Computed values

With B2GP-PLYP-D3(BJ)//ωB97X-D3(BJ), we obtain for ion-pair production in the gas phase (e + PO2I → I⁺ + PO2⁻ + e) (remark: not checked against measurements) a thermochemical threshold energy at 0 K of 9.10 eV.
With r²SCAN-D4//ωB97X-D3(BJ), we obtain for the gas-phase ion-pair formation e⁻ + SiOBr → SiBr⁺ + O⁻ + e⁻ (remark: not checked against measurements) a thermochemical threshold energy at 0 K of 11.75 eV.
With r²SCAN-D4//ωB97X-D3(BJ), we obtain for the gas-phase dissociative electron attachment e⁻ + AgCl(CNMe) → Ag(CNMe)⁻ (as loosely held pieces) + Cl (CNMe: methyl isocyanide) (remark: not checked against measurements) a thermochemical threshold energy at 0 K of 3.37 eV.
Calculations on dissociative electron attachment to gas-phase ZrF4(C2H4) yielding F⁻ and ZrF3(C2H4) with r²SCAN-D4//ωB97X-D3(BJ) (remark: not checked against measurements) yield a thermochemical threshold energy at 0 K of 2.56 eV.
With CCSD(T)//ωB97X-D3(BJ), we obtain for electron-impact cracking of AlFI2 gas to AlI2⁺ + F + 2e⁻ (remark: not checked against measurements) a thermochemical threshold energy at 0 K of 13.66 eV.
With B2GP-PLYP-D3(BJ)//ωB97X-D3(BJ), we obtain for the gas-phase dissociative ionization e⁻ + MoO(OEt) → MoO + OEt⁺ (rearranged) + 2 e⁻ (remark: not checked against measurements) a thermochemical threshold energy at 0 K of 10.94 eV.
Calculations on the gas-phase ion-pair formation e⁻ + Hf(SiMe3)Cl3 → Hf(SiMe3)Cl2⁺ (rearranged) + Cl⁻ + e⁻ with ωB97M-V//ωB97X-D3(BJ) (remark: not checked against measurements) yield a thermochemical threshold energy at 0 K of 8.02 eV.
Calculations on the reaction SiH3(SH)(g) + e⁻ → SiH2(SH)⁺(g) + H⁻(g) + e⁻ with r²SCAN-D4//ωB97X-D3(BJ) (remark: not checked against measurements) yield a thermochemical threshold energy at 0 K of 10.39 eV.
With PBE0-D3(BJ)//ωB97X-D3(BJ), we obtain for the gas-phase dissociative ionization e⁻ + ZnMeBr → ZnMe + Br⁺ + 2 e⁻ (remark: not checked against measurements) a thermochemical threshold energy at 0 K of 15.84 eV.
Calculations on the dissociative attachment process e + CF3CF=CH2 → H⁻ + CF3CFCH in the gas phase (parent molecule: 2,3,3,3-tetrafluoropropene) with ωB97M-V//ωB97X-D3(BJ) (remark: not checked against measurements) yield a thermochemical threshold energy at 0 K of 4.18 eV.
With B2GP-PLYP-D3(BJ)//ωB97X-D3(BJ), we obtain for the gas-phase dissociative ionization e⁻ + InCl2(NMe2) → InCl(NMe2)⁺ (as loosely held pieces) + Cl + 2 e⁻ (remark: not checked against measurements) a thermochemical threshold energy at 0 K of 8.91 eV.
Calculations on dissociative electron ionisation of an isolated CF3CHFCF3 molecule giving neutral CF3CHFCF2, F⁺ and 2 outgoing electrons (parent molecule: 1,1,1,2,3,3,3-heptafluoropropane) with ωB97M-V//ωB97X-D3(BJ) yield a thermochemical threshold energy at 0 K of 22.75 eV.
With r²SCAN-D4//ωB97X-D3(BJ), we obtain for the gas-phase dissociative electron attachment e⁻ + SnMe(SiH3) → SnMe⁻ + SiH3 (remark: not checked against measurements) a thermochemical threshold energy at 0 K of 1.01 eV.
With r²SCAN-D4//ωB97X-D3(BJ), we obtain for the gas-phase dissociative electron attachment e⁻ + Sn(nBu)Cl3 → SnCl3⁻ + nBu (remark: not checked against measurements) a thermochemical threshold energy at 0 K of -1.44 eV.
With ωB97M-V//ωB97X-D3(BJ), we obtain for the H-loss channel forming RhO⁻ in DEA to gaseous Rh(O)H (remark: not checked against measurements) a thermochemical threshold energy at 0 K of 1.25 eV.
With ωB97M-V//ωB97X-D3(BJ), we obtain for dissociative electron ionisation of an isolated HfHCl2 molecule giving neutral HfHCl, Cl⁺ and 2 outgoing electrons (remark: not checked against measurements; spin-contaminated) a thermochemical threshold energy at 0 K of 18.29 eV.
With B2GP-PLYP-D3(BJ)//ωB97X-D3(BJ), we obtain for the gas-phase dissociative ionization e⁻ + ZnEt(NiPr2) → ZnEt + NiPr2⁺ (rearranged) + 2 e⁻ (remark: not checked against measurements) a thermochemical threshold energy at 0 K of 8.15 eV.
With PBE0-D3(BJ)//ωB97X-D3(BJ), we obtain for the gas-phase dissociative ionization e⁻ + CF2=C=CF2 → C3F3⁺ + F + 2 e⁻ (parent molecule: tetrafluoroallene) a thermochemical threshold energy at 0 K of 13.15 eV.
Calculations on the gas-phase dissociative electron attachment e⁻ + Rh(acac)(C4H6) → Rh(C4H6)⁻ + acac (acac: acetylacetonato, ligand: butadiene) with PBE0-D3(BJ)//ωB97X-D3(BJ) (remark: not checked against measurements; a ground state's spin is unsure) yield a thermochemical threshold energy at 0 K of 3.88 eV.
Calculations on the gas-phase dissociative ionization e⁻ + InMe2(NHMe) → InMe(NHMe)⁺ + CH3 + 2 e⁻ with B2GP-PLYP-D3(BJ)//ωB97X-D3(BJ) (remark: not checked against measurements) yield a thermochemical threshold energy at 0 K of 8.75 eV.
With B2GP-PLYP-D3(BJ)//ωB97X-D3(BJ), we obtain for dissociative electron attachment to gas-phase NbO2F yielding O⁻ and NbOF (remark: not checked against measurements) a thermochemical threshold energy at 0 K of 5.57 eV.
With PBE0-D3(BJ)//ωB97X-D3(BJ), we obtain for the gas-phase dissociative ionization e⁻ + GeCp2 → GeCp + Cp⁺ + 2 e⁻ (remark: not checked against measurements) a thermochemical threshold energy at 0 K of 10.99 eV.
Calculations on the gas-phase dissociative ionization e⁻ + LaCl2(OiPr) → LaCl2 + OiPr⁺ (rearranged) + 2 e⁻ with PBE0-D3(BJ)//ωB97X-D3(BJ) (remark: not checked against measurements) yield a thermochemical threshold energy at 0 K of 10.51 eV.
Calculations on the gas-phase ion-pair formation e⁻ + AlMe3(NMe3) → AlMe3⁻ + NMe3⁺ + e⁻ with r²SCAN-D4//ωB97X-D3(BJ) (remark: not checked against measurements) yield a thermochemical threshold energy at 0 K of 8.57 eV.